First-principles data

- La3Al2Si4 [C2/m]: DFT-r2SCAN density of states at the Fermi energy 0.46 per eV per atom